First-principles data

Compound & Symmetry & Case & Theory & Remark & Result \\
\hline
CoSb2-type RhP2 & - & - & DFT (r2SCAN) & - & shortest interatomic distance d_min 2.215 angstrom \\
Ca6Si2O & P21/c & point defect Ti_Ca (site 1 of 3), site fraction 1/24 & DFT (r2SCAN) & - & total spin moment m_s of the cell 2 μB; maximum site-projected spin moment 1.379 μB \\
La4Ni3Sb8 & Fmm2 & point defect Pb_Sb (site 3 of 3), site fraction 1/16 & TASK & - & average DOS within approximately ±0.4 eV of the Fermi level 0.493 states/eV per atom \\
YbOBr & P4/nmm & two-dimensional (2D) nanosheet, 3 monolayers & optB86b-vdW & 4f levels left out & E_vac − E_CBM 2.92 eV \\
WMo2STeSe4 & Cm & - & hybrid DFT (HSE06) & doubtful: it includes the strain energy of another functional's geometry & ΔH_mix relative to WMo2SSe5 (Cm) and WMo2STe5 (Cm) 8.098 meV per atom \\
SrPdIn & P-6m2 & - & HSE12s & - & average DOS within approximately ±0.4 eV of the Fermi level 0.540 states/eV per atom \\
Pd3AuIn & Cmcm & - & r2SCAN+SOC & doubtful: it includes the strain energy of another functional's geometry & ΔE_f -0.34 eV/atom \\
BaSrTe2 & R3m & - & DFT (r2SCAN) & - & direction-averaged hole mass m_h (harmonic mean) 0.412 m_0 \\
TaW4MoN6 & P3m1 & point defect Va_Ta⁰, supercell of 48 atoms & DFT-PBEsol & - & average DOS within approximately ±0.4 eV of the Fermi level 0.591 states/eV per atom \\
CsCl-type CoSi & Pm-3m & Zn substituting for Co, 1 in 16 & MACE-MPA-0 (machine-learned potential) & - & substitution energy E_sub 3.01 eV \\
TaNbRu & Fmm2 & - & optB86b-vdW & - & ΔH_mix relative to Ta2Ru (I4/mmm) and Nb2Ru (I4/mmm) -2.813 meV per atom \\
La2Zn5Al3 & P-4m2 & point defect C_i⁰, supercell of 30 atoms & BLYP & - & average DOS within approximately ±0.4 eV of the Fermi level 0.433 states/eV per atom \\